First-principles data

PBEsol on HSE06 geometries gives Ga on C's site in C in Fd-3m (charge 0, spin 1/2, about C3v symmetry, nucleus: C with 3 C at 1.49 to 1.50 Å and 1 Ga at 1.86 Å, with the most spin) a carbon-13 contact hyperfine coupling of 21.1 MHz, a dipolar ¹³C hyperfine coupling constant T (A∥ = a_iso + 2T) of 29.7 MHz and a net unpaired spin inside the atomic Voronoi polyhedron of 0.240 electrons.
HSE predicts that Cl on C's site next to vanadium (V, which isn't a vacancy) on Si's site in 4H-SiC in P63mc (4H polytype, charge +3, spin 1/2, on the quasi-cubic site of C and the quasi-cubic site of Si, about Cs symmetry, nucleus: C with 3 Si at 1.86 to 1.87 Å and 1 V at 1.95 Å, 1.95 Å from the atom with the most spin, mean of 2 alike) has a carbon-13 contact hyperfine coupling of -13.4 MHz, a dipolar ¹³C hyperfine coupling constant T (A∥ = a_iso + 2T) of 3.36 MHz, a net unpaired spin inside the atomic Voronoi polyhedron of 0.008 electrons, a s-orbital spin population in the atom's PAW sphere of -0.002 electrons and a local p-channel spin population (PAW-sphere projection) of -0.003 electrons.